{"compound": "HBr adsorbed on germanium (100)-(2×1) terminated with one Cl per dimer atom", "system": "molecularly adsorbed at 0.78 per nm²", "method": "HSE06-D3//r²SCAN+rVV10", "remark": "not checked against measurements", "adsorption energy (negative if bound) [eV]": -0.19}
{"compound": "the reaction cyclo[CCHCHCHCH]* → CHCHCHCHC* on IrAl(110)", "method": "non-spin-polarized r²SCAN+rVV10//rev-vdW-DF2", "remark": "the same calculation in rev-vdW-DF2 missed its lab check; these minima needn't be the lowest", "ETS − E_min, with min the local minimum just before the transition state [eV]": 0.771, "intrinsic reverse barrier from the local minimum adjoining the transition state on the product side [eV]": 0.140}
{"compound": "CH₃C(C)CHC* + O* → CH₂C(C)CHC* + OH* step on the (0001) surface of Ru", "method": "rev-vdW-DF2", "carbon-hydrogen distance in the activated complex (bond being broken) [Å]": 1.54, "transition-state H–O distance for the bond being formed [Å]": 1.13, "modulus of the imaginary harmonic frequency of the transition structure on a rigid slab [cm-1]": 826, "Q_ads^TS (Bader, net) [e]": -1.58, "change in forward activation energy on including zero-point energy [eV]": -0.13}
{"compound": "amorphous Al₂O₃ surface bearing 7.2 OH groups per nm²", "system": "aniline adsorbed, slab cell with a surface area of 1.11 nm²", "method": "r²SCAN+rVV10", "remark": "not checked against measurements; one patch of a glass that a learned potential made; the slab has a lower form", "adsorption energy for molecular (undissociated) adsorption, negative if favourable [eV]": -1.44}
{"compound": "aqueous-phase attack of the OH⁻ ion that cleaves the Si–N bond of Si(OH)₃-NH₂ (a cluster representing silicon nitride)", "system": "associative attack at 1 molar etchant, with 4 more water molecules included explicitly", "method": "ωB97M-V/C-PCM//B3LYP-D4", "remark": "this method missed its lab check", "relative Gibbs energy of the pre-reactive complex (25 °C, separated reactants as zero) [kJ/mol]": -5.9, "ΔG‡(TS1) vs. separated reactants (Si–O formation + H transfer, 25 °C) [kJ/mol]": 41.8, "G_rel of the 1st intermediate (adduct, T = 25 °C, referenced to separated reactants) [kJ/mol]": 11.9, "Gibbs free energy of the second transition state (H transfer) relative to the separated reactants at 25 °C [kJ/mol]": 35.6, "Gibbs free energy of the second intermediate (adduct) relative to the separated reactants at 25 °C [kJ/mol]": 3.2, "relative Gibbs energy of intermediate 3 (adduct, 25 °C, separated reactants = 0) [kJ/mol]": -4.0}
{"compound": "gas-phase dissociative ionization e⁻ + RhCp(C2H4)(CO) → RhCp(CO)⁺ + C2H4 + 2 e⁻", "method": "B2GP-PLYP-D3(BJ)//ωB97X-D3(BJ)", "remark": "not checked against measurements", "thermochemical threshold Eth(0 K) [eV]": 9.08}
{"compound": "interstitial H near the a-HfO₂/a-InGaZnO₄ interface", "system": "d = 1.0 Å from interface 2 into a-InGaZnO₄, bonding: 1 O (q = +1), 1 Hf + 2 Zn (q = -1)", "method": "DFT-HSE06", "remark": "one site in one model; one charge is only metastable; this method missed its lab check; includes rebonding", "mass-weighted atomic displacement on charge capture or emission, ΔQ (+1/-1) [amu^½ Å]": 10.4}
{"compound": "atomic Br/Co(0001), clean surface", "system": "surface coverage 1.19 /nm²", "method": "r²SCAN+rVV10", "remark": "this method missed its lab check", "adsorption energy (negative if bound) [eV]": -3.68, "adsorption energy per half Br₂ molecule consumed, free Br₂ as reference [eV]": -2.51}
{"compound": "fluorite-type ScH₂", "space_group": "Fm3̄m", "system": "crystal structure from r2SCAN", "method": "r²SCAN + Boltzmann transport with a constant mean free path", "remark": "this method missed its lab check", "Hall carrier density at 295 K from the absolute value of the average Hall coefficient [×10²² cm⁻³]": 44.2, "Hall mobility μH at 295 K per nanometer of mean free path [cm²/Vs]": 0.111}
{"compound": "cubic GaAs", "system": "(N_As + V_Ga) complex, charge -1, spin 1, about Cs symmetry, nucleus: Ga with 4 As at 2.46 to 2.49 Å, 4.5 Å from the atom with the most spin, mean of 2 alike", "method": "DFT-HSE06", "spin-up minus spin-down electron count in the atom's Voronoi cell [electrons]": 0.036, "Ns↑ − Ns↓ in the atom's PAW sphere [electrons]": 0.002, "site-projected net spin of p character (PAW sphere) [electrons]": 0.021, "atomic d spin population ρd (PAW sphere) [electrons]": 0.005}
{"compound": "(111) surface of cubic bixbyite In₂O₃, initially clean, after substitution of 2 Br for each of 1.7 O atoms per nm²", "system": "A = 1.78 nm² per surface cell", "method": "r²SCAN+rVV10", "remark": "from a provisional projection", "back-bond strength as mean ICOHP before modification, In–O bonds that stay intact at surface In bonding to 1 added Br [eV]": -3.48, "mean ICOHP of remaining indium–oxygen back bonds after the modification at surface In attached to 1 added Br [eV]": -3.51}
{"compound": "amorphous SiO₂ surface bearing 4.1 OH groups per nm²", "system": "reaction O-[C4H12NSi]* + Hf(OiPr)4 → O-Hf(OiPr)3* + [C4H12NSi]OiPr (Hf(OiPr)4 = tetraisopropoxohafnium) at a full inhibitor layer of bis(dimethylamino)dimethylsilane (bound by SiMe2(NMe2)2 + H* → SiC4H12N* + C2H7N; 2.1 per nm²), less one molecule per cell,, slab cell with a surface area of 1.45 nm²", "method": "rev-vdW-DF2//r²SCAN+rVV10", "remark": "not checked against measurements; one patch of a glass that a learned potential made; the reference layer relaxed to a lower form; the slab has a lower form", "E(adsorbed products) − E(separated reactants) [eV]": -0.78, "reaction energy from the separated reactants to the separated products [eV]": 0.07}
{"compound": "Si-Si scission by HF(aq) (Si model cluster: SiH₂(OH)-SiH₃)", "system": "associative attack at 1 molar etchant, with 3 more water molecules included explicitly", "method": "ωB97M-V/SMD//B3LYP-D4", "remark": "this method missed its lab check", "largest free energy barrier at 25 °C measured from the reactants or any preceding minimum [kJ/mol]": 82.5, "log10 of the Eyring rate constant per bond (s⁻¹) at 25 °C and 1 M etchant": -1.7, "log10 of the bimolecular Eyring rate constant per bond (L mol⁻¹ s⁻¹, 25 °C, dilute limit)": -1.7}
{"compound": "uncovered MgO(100) substrate", "system": "one impact of a neutral 35 eV Ar atom, incident along the normal, on a line that passes 1.09 Å from O at the top and 1.11 Å from Mg at the top, slab at 0 K, depths below the host's highest atom, negative above it", "method": "r²SCAN molecular dynamics", "remark": "the total energy wasn't well conserved; one trajectory, not a mean", "E_kin,proj(t = 0.7 fs) [eV]": 35.04, "E_kin,proj(t = 5.5 fs) [eV]": 35.06, "E_kin,proj(t = 10.4 fs) [eV]": 34.93, "E_kin,proj(t = 15.2 fs) [eV]": 33.75, "E_kin,proj(t = 20.3 fs) [eV]": 27.40, "E_kin,proj(t = 24.6 fs) [eV]": 15.66}
{"compound": "amorphous In-Ga-Zn-O (In:Ga:Zn = 1:1:2)", "system": "In atom (neighbours O at 2.06, 2.08, 2.19 and 2.26 Å; H at 1.81 Å; nearest metal Zn at 2.85 Å; 1.81 Å from the defect) at an O vacancy holding two H (charge +1; as two H on metals; the missing O was bonded to 1 In and 3 Zn; nearest metals Zn at 1.8 Å, Zn at 2.1 Å, In at 2.1 Å, Zn at 2.6 Å and Zn at 3.5 Å)", "method": "LAK on r²SCAN geometries", "remark": "a learned potential made the glass; the isotropic part lacks core polarization; this form is never the stable one in HSE06", "a_iso(¹¹⁵In) [MHz]": 278, "weakest principal hyperfine coupling to the indium-115 nucleus [MHz]": 248, "A_mid(¹¹⁵In) (hyperfine principal value of intermediate magnitude) [MHz]": 253, "principal ¹¹⁵In hyperfine coupling constant of greatest magnitude [MHz]": 333}
{"compound": "H-covered Si(001)-(2×1) with rebonded SB step edges, apart from the reacting sites", "system": "reaction SiHCl3(g) → SiHCl2* + Cl* (dissociative adsorption) at the two atoms of the upper terrace's last dimer (bare Si and bare Si), lateral cell area of 4.73 nm²", "method": "r²SCAN+rVV10", "remark": "this method missed its lab check on barriers; a bare dimer is flat rather than buckled in some state", "activation energy from the adsorbed state [eV]": 0.25, "transition-state energy relative to the separated reactants [eV]": -0.08, "energy barrier of the reverse step [eV]": 2.25, "effective energy barrier (largest climb from any state to any later state on the path) [eV]": 0.25}
{"compound": "In-doped wurtzite GaN with In on 8.33% of cation sites", "system": "film orientation (0001), -2% biaxial strain, single quasi-random Ga₄₄In₄N₄₈ supercell, mono-domain", "method": "DFT-PBEsol", "remark": "not checked against measurements", "stress-form piezoelectric constant (e33) [C m⁻²]": 0.58, "stress-form piezoelectric constant (e31) [C m⁻²]": -0.64, "stress-form piezoelectric constant (e15) [C m⁻²]": -0.41, "effective thin-film piezoelectric coefficient e31,f [C m⁻²]": -0.79}
{"compound": "gaseous Rh(hfac)(C2H4)", "system": "name: (ethylene)(hexafluoroacetylacetonato)rhodium", "method": "PBE0-D3(BJ)//ωB97X-D3(BJ)", "remark": "not checked against measurements", "vertical ionization potential [eV]": 7.99, "adiabatic IP [eV]": 7.83, "vertical electron affinity EA_v [eV]": 1.42, "AEA [eV]": 1.88, "anion VDE [eV]": 2.30}
{"compound": "product complex of the gas-phase reaction Hf(N(CH3)2)4 + cyclo[NHSiH2NHSiH2] → Hf(cyclo[NSiH2NHSiH2])(N(CH3)2)3 + HN(CH3)2", "system": "singlet; second reactant: a molecular model of a silazane ring of two Si; surface modeled: silicon nitride", "method": "r²SCAN-D4//ωB97X-D3(BJ)", "remark": "not checked against measurements; a structure keeps a stray imaginary mode", "enthalpy relative to the separated reactants at 298 K [kJ/mol]": -93.1}
{"compound": "thermal ALD of Mo on Mo(110) from Mo(CO)6, then CH3CH(CH3)OH", "system": "doses: 10 Pa for 2 s then 100 Pa for 10 s, with 5 s purges", "method": "a mean-field microkinetic model on RPBE//rev-vdW-DF2 (worse than guessing on published processes)", "remark": "this model missed its lab check; the model has no sink for the precursor's carbon, so any that stays limits growth; saturation is unsure, as dense layers rebuild the surface; unlimited, CVD-like growth from an endless supply of gas, with solid C favoured", "net number of Mo atoms deposited per unit area per cycle at 100 °C [atoms/nm²]": 350}
{"compound": "gas-phase dissociative ionization e⁻ + WEtF5 → WF5 + C2H5⁺ + 2 e⁻", "method": "B2GP-PLYP-D3(BJ)//ωB97X-D3(BJ)", "remark": "not checked against measurements", "thermochemical threshold Eth(0 K) [eV]": 10.07}
{"compound": "an isolated pair of neutral Ni and As atoms", "system": "lowest electronic state found, spin-unrestricted", "method": "scalar-relativistic r²SCAN", "⟨S²⟩ at 1.2 Å": 3.76, "⟨S²⟩ at 1.3 Å": 3.76, "⟨S²⟩ at 1.4 Å": 0.76, "⟨S²⟩ at 1.5 Å": 0.76, "⟨S²⟩ at 1.6 Å": 0.76, "⟨S²⟩ at 1.8 Å": 0.77}
{"compound": "a-InGaO (In:Ga = 1:2)", "system": "In atom (with a share of the trapped electrons; neighbours O at 2.08, 2.13 and 2.26 Å; nearest metal Ga at 2.59 Å; 3.59 Å from the defect) at interstitial H (charge -1; as a hydroxyl; nearest metals In at 2.6 Å, In at 2.7 Å, Ga at 2.9 Å, Ga at 3.0 Å and Ga at 3.2 Å)", "method": "r²SCAN ΔSCF", "remark": "not checked against measurements; a learned potential made the glass; metals trap two of the electrons, and in HSE06 such forms are almost never as stable as charge +1; includes a lasting rearrangement of the glass; without the cell's charged background, about 0.2 eV higher per unit of positive charge", "EB(In 3d) − ⟨EB(In 3d, defect-free film)⟩ [eV]": -0.72}
{"compound": "one Mg atom on a free-standing graphene membrane from which one C atom has been removed", "method": "RPBE on r²SCAN+rVV10 geometries", "remark": "the same calculation in r2SCAN+rVV10 missed its lab check", "binding energy at the global-minimum site with respect to the free atom, positive if bound [eV]": 1.23, "transition-state energy for penetration relative to the free atom [eV]": 1.48, "energy at the most stable site relative to an adatom on the pristine sheet [eV]": -1.28, "energy difference between the penetration transition state and an adatom on the pristine sheet, positive if the transition state is higher [eV]": 1.42}